Relaxed structures from a DFT study of Si on B's site at the perfect screw dislocation in BN (F-43m)

They can include metastable forms and reference structures, such as a clean host or a free molecule. Learned potentials proposed many of the starting structures, and made any amorphous part.

The defect in the dipole's cell (B287N288Si, charge -1), relaxed in r2SCAN:
576
Lattice="13.5706 -12.5353 1.2763 13.1723 12.5353 -1.2763 0 0 10.2107" pbc="T T T"
N 7.886 5.992 -0.61
B 9.379 6.498 -0.484
N 9.383 8.04 -0.465
N 10.88 3.884 -0.354
N 16.785 6.029 -0.354
B 18.263 6.559 -0.428
N 15.318 3.928 -0.272
B 12.358 4.416 -0.311
B 16.79 4.464 -0.324
N 12.351 5.978 -0.336
B 13.825 6.515 -0.31
N 13.819 8.08 -0.285
B 10.86 8.565 -0.345
B 15.288 8.62 -0.277
N 10.866 10.117 -0.261
N 13.872 1.82 -0.157
B 15.333 2.36 -0.189
N 15.271 10.188 -0.199
B 12.317 10.668 -0.174
B 9.505 0.196 0.01
B 25.112 0.208 0
B 2.746 0.286 0.024
B 13.91 0.25 -0.021
N 8.151 -0.382 0.247
B 7.048 0.392 0.244
N 2.709 1.853 0.169
N 11.042 -2.4 0.253
B 4.159 2.402 0.251
N 4.159 3.955 0.339
N 19.907 -2.371 0.428
N 9.57 -4.481 0.46
B 19.931 -3.912 0.494
B 8.082 -1.855 0.484
N 7.13 1.868 0.505
N 21.996 3.92 0.535
B 5.638 4.481 0.455
B 21.93 2.382 0.568
B 7.132 6.541 0.596
B 21.393 -1.887 0.714
B 6.573 -3.894 0.77
N 6.571 -2.33 0.818
N 20.469 1.904 0.827
B 8.65 2.334 0.791
N 8.642 3.894 0.762
B 19.004 4.488 0.829
N 10.126 5.967 0.841
N 19.008 6.043 0.802
N 5.087 -4.413 0.869
N 21.361 -0.457 0.891
N 17.529 3.955 0.941
B 10.132 4.41 0.863
B 11.607 6.494 0.919
B 16.042 6.542 0.944
N 11.607 8.05 0.946
B 17.537 2.387 1.035
N 13.104 3.902 0.998
B 14.576 4.439 0.994
N 14.569 6.005 0.967
N 16.035 8.109 0.967
B 13.074 8.591 1.003
B 3.555 -1.805 1.084
N 11.66 1.796 1.078
N 16.073 1.847 1.109
B 13.121 2.335 1.079
N 13.065 10.156 1.083
B 14.517 10.703 1.121
N 25.87 -0.297 1.241
B 16.097 0.276 1.247
N 10.287 -0.318 1.343
N 14.653 -0.267 1.293
N 18.935 -0.253 1.26
N 3.501 -0.232 1.254
B 11.715 0.223 1.264
Si 22.79 0.175 1.305
B 0.558 0.253 1.292
B 4.924 0.327 1.333
B 14.697 -1.834 1.426
B 20.302 0.35 1.448
N 11.852 -10.746 1.486
B 13.315 -10.198 1.482
B 13.259 -3.938 1.549
N 13.242 -2.376 1.466
N 17.657 -2.347 1.533
B 10.295 -1.877 1.527
B 19.111 -1.792 1.537
N 4.907 1.883 1.524
N 13.297 -8.631 1.561
B 14.766 -8.091 1.562
N 14.758 -6.53 1.587
B 11.794 -6.033 1.637
B 16.232 -5.992 1.608
N 11.79 -4.475 1.607
N 16.22 -4.435 1.582
B 17.695 -3.901 1.619
B 10.317 -8.119 1.701
N 10.315 -6.559 1.717
N 8.834 -2.415 1.705
N 22.765 1.878 1.679
B 6.367 2.415 1.706
N 19.211 -6.507 1.751
B 8.825 -3.946 1.779
N 6.388 3.949 1.78
N 20.703 -4.445 1.86
B 7.886 4.443 1.948
B 21.236 4.469 1.907
N 7.887 5.995 1.943
B 7.324 -5.989 1.959
N 7.327 -4.434 1.964
B 22.208 -3.95 2.042
N 22.23 -2.434 2.105
B 19.748 2.445 2.141
N 19.744 3.99 2.064
B 9.379 6.5 2.07
B 18.263 6.562 2.127
N 9.385 8.043 2.091
B 4.338 -3.894 2.203
N 9.427 1.78 2.227
N 10.881 3.884 2.199
B 12.358 4.416 2.242
B 16.79 4.466 2.229
N 12.352 5.978 2.218
N 16.785 6.031 2.2
B 13.826 6.516 2.243
B 10.863 8.564 2.215
N 4.32 -2.322 2.283
B 23.7 -1.92 2.311
B 5.788 -1.79 2.251
N 18.272 1.88 2.31
B 10.897 2.316 2.28
N 15.318 3.929 2.281
N 13.82 8.08 2.269
B 15.288 8.62 2.276
N 10.871 10.112 2.306
N 13.872 1.82 2.397
B 15.333 2.361 2.364
N 15.271 10.188 2.355
B 12.319 10.67 2.387
N 1.311 -0.262 2.53
N 5.698 -0.201 2.534
B 13.91 0.251 2.534
B 18.259 0.287 2.498
N 23.774 -0.357 2.562
N 12.468 -0.292 2.582
N 16.82 -0.241 2.573
B 9.505 0.196 2.563
B 25.144 0.219 2.585
B 2.746 0.286 2.577
N 14.077 -10.712 2.712
B 15.529 -10.166 2.746
N 15.447 -2.354 2.746
B 12.497 -1.857 2.721
B 16.903 -1.809 2.735
N 2.71 1.854 2.722
N 15.516 -8.603 2.827
N 14.005 -4.453 2.836
B 15.474 -3.914 2.826
N 11.043 -2.399 2.806
N 8.151 -0.381 2.8
B 7.048 0.392 2.797
B 4.16 2.403 2.804
B 11.097 -10.189 2.856
N 11.078 -8.635 2.919
B 12.551 -8.108 2.871
B 16.985 -8.061 2.879
N 12.542 -6.548 2.892
N 16.982 -6.505 2.906
B 14.015 -6.013 2.864
B 11.047 -3.953 2.895
N 4.16 3.957 2.891
B 9.569 -6.025 3.041
B 18.464 -5.972 2.979
N 9.572 -4.477 3.013
N 18.458 -4.416 2.953
B 19.95 -3.877 3.045
N 19.947 -2.32 2.98
B 8.083 -1.854 3.037
B 5.639 4.483 3.007
N 7.13 1.869 3.057
B 21.978 2.397 3.123
N 22.008 3.941 3.1
B 7.133 6.545 3.146
N 8.078 -6.518 3.172
B 20.431 0.44 3.159
B 6.573 -3.892 3.324
B 21.48 -1.811 3.3
B 8.65 2.335 3.344
N 8.642 3.895 3.314
N 5.087 -4.411 3.423
N 6.571 -2.329 3.371
N 20.507 1.968 3.369
B 10.132 4.411 3.416
B 19.006 4.491 3.385
N 10.127 5.967 3.394
N 19.008 6.046 3.362
N 21.586 -0.358 3.537
N 17.53 3.958 3.495
B 14.576 4.44 3.547
N 14.569 6.005 3.52
B 11.608 6.493 3.473
B 16.043 6.542 3.498
N 11.608 8.049 3.501
N 16.036 8.109 3.521
B 3.555 -1.805 3.638
N 11.66 1.796 3.632
B 13.122 2.335 3.632
B 17.54 2.391 3.577
N 13.105 3.902 3.551
B 13.075 8.591 3.557
N 13.066 10.156 3.639
N 16.075 1.85 3.663
B 14.518 10.703 3.676
N 25.883 -0.292 3.813
N 3.502 -0.232 3.807
N 19.045 -0.201 3.805
B 11.715 0.224 3.818
B 16.099 0.279 3.804
N 10.287 -0.318 3.896
N 14.655 -0.265 3.853
B 22.859 0.206 3.902
B 0.563 0.255 3.855
B 4.924 0.327 3.886
N 11.867 -10.733 4.04
B 13.322 -10.191 4.035
N 13.245 -2.374 4.021
B 14.701 -1.831 3.981
N 13.302 -8.625 4.113
B 14.77 -8.086 4.115
N 14.762 -6.525 4.14
N 16.228 -4.427 4.134
B 13.262 -3.936 4.102
N 17.682 -2.324 4.082
B 10.296 -1.877 4.08
B 19.152 -1.746 4.074
N 4.907 1.883 4.077
B 11.797 -6.028 4.191
B 16.237 -5.986 4.16
N 11.793 -4.471 4.16
B 17.709 -3.886 4.169
N 22.798 1.8 4.195
B 10.321 -8.104 4.262
N 10.32 -6.55 4.271
N 19.213 -6.503 4.303
B 8.826 -3.944 4.333
N 8.834 -2.413 4.258
B 6.367 2.416 4.259
N 6.389 3.949 4.332
N 20.707 -4.438 4.411
B 7.324 -5.985 4.517
N 7.327 -4.431 4.519
B 7.886 4.444 4.5
B 21.245 4.462 4.457
N 7.887 5.996 4.494
B 22.205 -3.942 4.591
N 19.753 3.971 4.622
B 9.379 6.501 4.62
N 9.383 8.047 4.641
N 22.224 -2.416 4.66
B 19.763 2.414 4.67
B 18.264 6.561 4.682
B 4.338 -3.894 4.757
N 4.32 -2.322 4.836
B 5.788 -1.789 4.804
N 9.427 1.779 4.78
B 10.897 2.316 4.832
N 10.881 3.884 4.751
N 15.319 3.929 4.835
B 12.358 4.415 4.795
B 16.791 4.466 4.781
N 12.352 5.977 4.77
N 16.785 6.031 4.754
B 13.826 6.515 4.796
N 13.82 8.079 4.822
B 10.858 8.572 4.761
B 15.288 8.619 4.83
N 10.861 10.126 4.849
B 23.677 -1.884 4.854
N 18.285 1.882 4.856
B 15.334 2.362 4.915
N 15.271 10.188 4.909
B 12.311 10.673 4.935
B 18.312 0.321 5.009
N 13.873 1.821 4.95
N 1.313 -0.262 5.087
N 12.469 -0.291 5.136
N 23.688 -0.319 5.063
N 5.698 -0.201 5.086
N 16.863 -0.234 5.12
B 9.505 0.196 5.116
B 25.103 0.225 5.128
B 2.747 0.287 5.132
B 13.912 0.252 5.088
N 14.081 -10.709 5.267
B 15.531 -10.164 5.299
N 15.459 -2.347 5.297
B 12.499 -1.856 5.275
B 16.924 -1.8 5.282
B 7.048 0.392 5.349
N 2.71 1.854 5.275
B 11.089 -10.211 5.402
N 15.517 -8.601 5.38
B 12.55 -8.11 5.424
B 16.986 -8.06 5.432
N 12.544 -6.547 5.445
B 14.017 -6.011 5.416
N 14.009 -4.45 5.388
B 11.048 -3.953 5.448
B 15.481 -3.91 5.377
N 11.043 -2.398 5.36
N 8.151 -0.381 5.353
B 4.16 2.403 5.357
N 4.16 3.956 5.444
N 11.077 -8.64 5.472
N 16.983 -6.503 5.459
B 18.465 -5.972 5.53
N 18.461 -4.415 5.506
B 9.569 -6.024 5.596
N 9.572 -4.477 5.567
B 19.951 -3.886 5.598
N 19.955 -2.335 5.55
B 8.082 -1.854 5.59
N 7.129 1.868 5.61
B 22.014 2.335 5.617
N 22.007 3.906 5.641
B 5.638 4.481 5.559
N 8.078 -6.52 5.728
B 7.133 6.539 5.7
B 6.573 -3.892 5.879
N 6.571 -2.329 5.925
B 21.455 -1.851 5.861
N 20.505 1.872 5.895
B 8.65 2.334 5.896
N 8.642 3.894 5.866
B 19.011 4.479 5.934
N 10.126 5.967 5.945
N 19.01 6.037 5.914
N 5.087 -4.412 5.977
N 17.533 3.953 6.047
B 10.132 4.41 5.967
B 11.607 6.494 6.023
N 11.606 8.05 6.049
N 21.53 -0.381 6.092
B 20.421 0.389 6.098
B 17.543 2.39 6.128
N 13.104 3.902 6.104
B 14.576 4.439 6.1
N 14.569 6.005 6.073
B 16.043 6.541 6.051
N 16.036 8.108 6.074
B 13.073 8.591 6.107
B 3.555 -1.805 6.191
N 11.66 1.796 6.184
N 16.081 1.849 6.214
B 13.122 2.336 6.185
N 13.062 10.157 6.188
B 14.516 10.703 6.227
N 10.287 -0.318 6.449
N 14.667 -0.264 6.402
N 25.862 -0.293 6.356
N 3.502 -0.232 6.361
N 19.074 -0.21 6.384
B 11.715 0.224 6.371
B 22.88 0.189 6.369
B 0.553 0.254 6.403
B 4.924 0.327 6.439
B 16.117 0.281 6.351
B 14.707 -1.83 6.532
N 11.868 -10.735 6.59
B 13.32 -10.193 6.586
N 13.248 -2.374 6.572
N 17.689 -2.326 6.639
B 10.296 -1.877 6.633
N 4.907 1.882 6.63
N 13.301 -8.627 6.666
B 14.769 -8.087 6.668
N 14.762 -6.526 6.692
B 11.796 -6.032 6.744
B 16.237 -5.987 6.713
N 11.793 -4.473 6.713
N 16.23 -4.427 6.687
B 13.263 -3.936 6.654
B 17.71 -3.891 6.722
B 19.164 -1.787 6.659
N 22.802 1.777 6.723
B 10.32 -8.119 6.81
N 10.317 -6.558 6.824
N 8.834 -2.414 6.811
B 6.366 2.414 6.812
N 19.212 -6.506 6.856
B 8.825 -3.945 6.886
N 6.388 3.947 6.885
N 20.706 -4.447 6.966
B 21.25 4.439 7.001
N 7.886 5.991 7.047
B 7.325 -5.991 7.068
N 7.327 -4.435 7.072
B 22.203 -3.952 7.145
B 7.886 4.441 7.053
N 22.216 -2.424 7.21
B 19.745 2.401 7.241
N 19.758 3.948 7.167
B 9.378 6.496 7.172
B 18.264 6.557 7.232
N 9.381 8.039 7.192
B 4.338 -3.894 7.31
N 9.427 1.779 7.332
N 10.88 3.884 7.303
B 12.357 4.416 7.347
B 16.79 4.464 7.334
N 12.351 5.978 7.322
N 16.785 6.029 7.305
B 13.825 6.515 7.348
B 10.858 8.565 7.31
N 4.32 -2.322 7.389
B 23.673 -1.891 7.395
B 5.788 -1.79 7.357
N 18.283 1.873 7.413
B 10.897 2.316 7.385
N 15.319 3.928 7.386
N 13.819 8.08 7.373
B 15.288 8.619 7.381
N 10.859 10.115 7.393
N 13.874 1.82 7.501
B 15.335 2.361 7.468
N 15.271 10.188 7.46
B 12.311 10.668 7.484
N 1.308 -0.263 7.636
N 23.673 -0.33 7.581
N 5.698 -0.201 7.639
B 13.914 0.251 7.638
B 18.305 0.314 7.595
N 12.47 -0.292 7.686
N 16.868 -0.239 7.673
B 9.505 0.196 7.668
B 25.095 0.22 7.666
B 2.745 0.286 7.683
N 14.078 -10.711 7.819
N 15.459 -2.349 7.849
B 12.498 -1.857 7.826
B 16.923 -1.807 7.839
N 2.708 1.853 7.828
B 11.09 -10.22 7.945
B 15.529 -10.166 7.852
N 15.515 -8.603 7.933
N 14.008 -4.452 7.941
B 15.48 -3.912 7.93
N 11.043 -2.4 7.911
N 8.15 -0.382 7.905
B 7.048 0.392 7.902
B 4.158 2.401 7.909
N 11.075 -8.647 8.024
B 12.547 -8.114 7.976
B 16.984 -8.062 7.985
N 12.542 -6.551 7.997
N 16.981 -6.506 8.011
B 14.015 -6.013 7.969
B 11.047 -3.955 8
N 4.158 3.953 7.997
B 9.568 -6.032 8.146
B 18.463 -5.977 8.083
N 9.571 -4.482 8.119
N 18.458 -4.421 8.06
N 19.944 -2.343 8.102
B 8.082 -1.855 8.143
B 5.637 4.478 8.112
B 19.947 -3.899 8.153
N 7.129 1.868 8.163
B 22.008 2.323 8.175
N 22.007 3.894 8.193
N 8.079 -6.535 8.277
B 7.13 6.533 8.253
B 6.573 -3.894 8.43
B 21.452 -1.863 8.414
B 8.65 2.334 8.449
N 8.641 3.893 8.419
N 5.087 -4.414 8.529
N 6.571 -2.33 8.477
N 20.503 1.861 8.459
B 10.132 4.41 8.521
B 19.008 4.474 8.487
N 10.126 5.966 8.498
N 19.01 6.033 8.462
N 21.527 -0.392 8.638
N 17.531 3.95 8.599
N 14.568 6.005 8.625
B 11.606 6.493 8.576
B 16.042 6.541 8.602
N 11.606 8.05 8.602
N 16.035 8.108 8.625
B 3.555 -1.806 8.743
B 20.419 0.379 8.72
N 11.66 1.796 8.736
B 13.122 2.335 8.737
B 17.537 2.386 8.692
N 13.104 3.902 8.656
B 14.576 4.439 8.652
B 13.073 8.591 8.659
N 13.064 10.156 8.738
N 16.076 1.847 8.765
B 14.517 10.702 8.778
N 14.659 -0.266 8.949
N 25.861 -0.296 8.9
N 3.501 -0.232 8.912
B 11.715 0.223 8.922
B 22.875 0.174 8.878
B 16.107 0.276 8.906
N 10.287 -0.319 9
N 19.068 -0.219 8.951
B 0.554 0.252 8.95
B 4.924 0.327 8.991
N 11.864 -10.742 9.14
B 13.316 -10.197 9.137
N 13.244 -2.376 9.124
B 14.701 -1.833 9.083
N 13.298 -8.631 9.219
B 14.766 -8.09 9.22
N 14.76 -6.529 9.245
N 16.225 -4.431 9.239
B 13.26 -3.938 9.206
N 17.679 -2.332 9.192
B 10.295 -1.878 9.185
B 19.155 -1.801 9.222
N 4.907 1.882 9.183
B 11.794 -6.035 9.296
B 16.234 -5.991 9.265
N 11.791 -4.476 9.265
B 17.703 -3.898 9.276
N 22.808 1.756 9.269
B 10.318 -8.126 9.36
N 10.315 -6.563 9.376
N 19.21 -6.511 9.409
B 8.825 -3.948 9.437
N 8.834 -2.416 9.363
B 6.366 2.414 9.364
N 6.388 3.947 9.438
N 20.699 -4.456 9.518
B 7.325 -5.995 9.617
N 7.327 -4.437 9.622
B 7.886 4.441 9.607
B 21.239 4.447 9.552
B 22.199 -3.964 9.695
N 19.75 3.955 9.718
N 22.205 -2.444 9.752
B 19.733 2.399 9.822
B 4.338 -3.895 9.861
N 4.319 -2.322 9.941
B 23.674 -1.921 9.936
B 5.788 -1.79 9.909
N 9.427 1.779 9.885
B 10.897 2.315 9.937
N 18.271 1.869 9.969
N 23.693 -0.371 10.086
N 1.31 -0.263 10.186
N 12.468 -0.292 10.238
N 5.698 -0.201 10.192
N 16.837 -0.242 10.215
B 18.288 0.289 10.166
N 14.074 -10.714 10.371
B 15.527 -10.167 10.404
N 15.448 -2.354 10.401
B 12.497 -1.858 10.378
B 16.905 -1.811 10.389
B 11.083 -10.228 10.495
N 15.513 -8.605 10.486
B 12.545 -8.117 10.529
B 16.982 -8.064 10.537
B 14.013 -6.016 10.521
N 14.004 -4.455 10.493
B 15.474 -3.916 10.483
N 11.07 -8.652 10.577
N 12.539 -6.553 10.55
N 16.978 -6.511 10.564
B 18.458 -5.982 10.637
N 18.447 -4.433 10.612
B 11.046 -3.956 10.552
B 9.567 -6.031 10.697
N 8.077 -6.531 10.826
